Calculated properties

With PBE, we obtain for Hf1 O6 Sr1 Ti2 in R32 a D(E) averaged from about 0.2 eV below to about 0.2 eV above EF of 0.391 states/eV per atom, a spin polarisation near the Fermi level of 53.40 % and a maximum atom-resolved spin moment of 0.488 Bohr magnetons. With PBEsol, we obtain for Ag2 Au1 Sn1 in P3m1 (+0.5% biaxial strain in the (0001) plane) (remark: doubtful) a D(E) averaged from about 0.2 eV below to about 0.2 eV above EF of 0.309 states/eV per atom. With PBEsol, we obtain for Pb3 Y1 in Pm3̄m a D(E) averaged from about 0.2 eV below to about 0.2 eV above EF of 0.589 states/eV per atom, a direction-averaged Drude plasma frequency of 6.879 eV and a direction-averaged ρλ of 9.918 10⁻¹⁶ Ω m². With optB86b-vdW, we obtain for Nb1 S2 Te2 W1 in P3m1 (+3% uniaxial strain along [11-20]) a D(E) averaged from about 0.2 eV below to about 0.2 eV above EF of 0.646 states/eV per atom. With PBE, we obtain for Pb4 Pt1 in P4/nbm (remark: doubtful: the k-mesh, or the interpolation on it, may be too coarse) a D(E) averaged from about 0.2 eV below to about 0.2 eV above EF of 0.501 states/eV per atom. With r2SCAN, we obtain for As1 Bi1 Ge1 Pb1 in R3m a D(E) averaged from about 0.2 eV below to about 0.2 eV above EF of 0.329 states/eV per atom and a mean carrier speed at the Fermi energy of 10.39 10⁵ m/s. With revTPSS, we obtain for FeNi in R-3m a D(E) averaged from about 0.2 eV below to about 0.2 eV above EF of 0.924 states/eV per atom, a mean carrier speed at the Fermi energy of 3.459 10⁵ m/s, a spin polarisation near the Fermi level of -65.96 % and a maximum atom-resolved spin moment of 2.623 Bohr magnetons. In the lab, Fe0.5Ni0.5 (alloy, Fm-3m) shows an ordered moment of 2.54 μB (single crystal, for Fe, 300 K, disordered, neutron scattering). Calculations on CsCl-type TiFe (at 8 GPa) with PBE (remark: doubtful) yield a D(E) averaged from about 0.2 eV below to about 0.2 eV above EF of 0.273 states/eV per atom. With PBE+D3(BJ), we obtain for ordered W₀.₅Mo₀.₅S₂ in P2/m a D(E) averaged from about 0.2 eV below to about 0.2 eV above EF of 0.343 states/eV per atom. Calculations on C2 Sc1 Zn3 in P6/mmm with WC (remark: doubtful) yield a D(E) averaged from about 0.2 eV below to about 0.2 eV above EF of 0.428 states/eV per atom. With revTPSS, we obtain for Au4 In3 Sn1 in Pmm2 (-1.5% biaxial strain in the (010) plane) (remark: doubtful: the k-mesh, or the interpolation on it, may be too coarse) a D(E) averaged from about 0.2 eV below to about 0.2 eV above EF of 0.330 states/eV per atom. Calculations on iridium oxide in P4₂/mnm with rSCAN yield a D(E) averaged from about 0.2 eV below to about 0.2 eV above EF of 0.492 states/eV per atom. With r2SCAN, we obtain for Fe4 Ni1 in R3̄m a D(E) averaged from about 0.2 eV below to about 0.2 eV above EF of 0.631 states/eV per atom, a spin polarisation near the Fermi level of -58.68 % and a maximum atom-resolved spin moment of 2.900 Bohr magnetons. Calculations on Ca1 In2 Si2 in P4mm (+3% biaxial strain in the (001) plane) with PBEsol yield a D(E) averaged from about 0.2 eV below to about 0.2 eV above EF of 0.229 states/eV per atom, a strain energy Es of 13.54 meV/atom and an average in-plane normal stress (+ tensile, − compressive) of 2.605 GPa. With PBE, we obtain for B1 F4 In1 S1 in F4̄3m (remark: doubtful) a D(E) averaged from about 0.2 eV below to about 0.2 eV above EF of 0.097 states/eV per atom. With PBE+D3, we obtain for fluorite-type Al₂Cu in Fm3̄m (at 10 GPa) a D(E) averaged from about 0.2 eV below to about 0.2 eV above EF of 0.268 states/eV per atom and a mean carrier speed at the Fermi energy of 11.59 10⁵ m/s.